First-principles data

In2YAlN4 (indium yttrium aluminum nitride) (space group P3m1), neutral In-site vacancy (site 2 of 2), under +1.5% of biaxial strain in the (0001) plane (on the ordered crystal's own axes), 32-atom cell by PBE (remark: doubtful) -> maximum local spin moment 0.454 Bohr magnetons
MnIrBr6 (manganese iridium bromide) (space group C2/c) by rev-vdW-DF2 -> maximum local spin moment 3.781 Bohr magnetons